{"formula": "surface-hydroxylated (0001) α-Al₂O₃ (areal density of bridging OH = 15.3 nm⁻²)", "case": "F atom (in F4HMoO; bonded to Mo; accepting an H bond from O; one of 3 alike) of the adsorbed product of the step O-MoF5* + H2O → O-MoF4(OH)* + HF (earlier: MoF6 binds at O-H and loses F as HF), coverage 0.73 per nm²", "xc": "r2SCAN ΔSCF on r2SCAN+rVV10 geometries", "remark": "its lab check passed, but had no case like this; the product may have lower forms; less sure, as electrons probably drifted into a level that the hole pulls down", "binding energy Eb of the fluorine 1s level with respect to the vacuum level of the surface without adsorbates (calibrated to one measured line) [eV]": 689.51}
{"formula": "(0001) surface of β-Si₃N₄ with NH₂ and NH coverages of 6.0 and 6.0 nm⁻²", "case": "F atom (bonded to Ta; accepting an H bond from N; one of 5 alike) of intact adsorbed TaF5, coverage 0.67 per nm²", "xc": "r2SCAN ΔSCF on r2SCAN+rVV10 geometries", "remark": "its lab check passed, but had no case like this", "binding energy Eb of the fluorine 1s level with respect to the vacuum level of the surface without adsorbates (calibrated to one measured line) [eV]": 689.63}
{"formula": "bare NiSi(010), in the setting Pnma, whose b is the shortest axis", "case": "F atom (bonded to Si of the surface) of adsorbed atomic F, coverage 0.89 per nm²", "xc": "r2SCAN ΔSCF on r2SCAN+rVV10 geometries", "remark": "its lab check passed, but had no case like this; the thin slab distorts; the surface is metastable, as it has a lower form", "F 1s BE (vs. EF, one-point calibration to experiment) [eV]": 685.08}
{"formula": "(111)-oriented TiN with O on every N site of the next growth layer and H attached to one of every three such O atoms", "case": "F atom (in HF, which has no bond to the surface; bonded to H; donating an H bond to O) of reacted hexafluorobutadiene (split into C4HF5 (with H from the slab, with no bond to the surface) and HF (with H from the slab, with no bond to the surface)), coverage 1.08 per nm²", "xc": "RPBE ΔSCF on r2SCAN+rVV10 geometries", "remark": "its lab check passed, but had no case like this; an idealized termination; other products may be lower", "F 1s BE (vs. EF, one-point calibration to experiment) [eV]": 685.40}
{"formula": "amorphous HfO₂ with 6.7 OH groups/nm²", "case": "F atom (bonded to C, and to Hf of the surface) of intact adsorbed hexafluoroacetylacetone (enol), coverage 0.84 per nm²", "xc": "r2SCAN ΔSCF on r2SCAN+rVV10 geometries", "remark": "its lab check passed, but had no case like this; one small patch, and a learned potential made the glass; at best metastable, as a reacted form is lower; a bond of the surface opens", "binding energy Eb of the fluorine 1s level with respect to the vacuum level of the surface without adsorbates (calibrated to one measured line) [eV]": 693.21}
{"formula": "RuAl(110) (clean surface)", "case": "F atom (bonded to N; one of 3 alike) of intact adsorbed NF3, coverage 1.00 per nm²", "xc": "PBEsol ΔSCF on r2SCAN+rVV10 geometries", "remark": "its lab check passed, but had no case like this; at best metastable, as a reacted form is lower", "F 1s BE (vs. EF, one-point calibration to experiment) [eV]": 685.20}
{"formula": "Si(100)-(2×1), with one OH and one H on each dimer, and every OH on the same side of the row", "case": "F atom (in C4F5; bonded to C; F-C 1.36 Å) of reacted hexafluorobutadiene (split into C4F5 (on Si) and F (on Si)), coverage 0.85 per nm²", "xc": "r2SCAN ΔSCF on r2SCAN+rVV10 geometries", "remark": "its lab check passed, but had no case like this; other products may be lower", "binding energy Eb of the fluorine 1s level with respect to the vacuum level of the surface without adsorbates (calibrated to one measured line) [eV]": 691.75}
{"formula": "clean C54-TiSi₂(001) slab", "case": "F atom (bonded to Ti of the surface; one of 3 alike) of reacted hexafluorobutadiene (split into C4F3 (on Si and Ti) and 3 × F (on Ti)), coverage 0.64 per nm²", "xc": "PBEsol ΔSCF on r2SCAN+rVV10 geometries", "remark": "its lab check passed, but had no case like this; the thin slab distorts; the surface is metastable, as it has a lower form; other products may be lower", "F 1s BE (vs. EF, one-point calibration to experiment) [eV]": 683.62}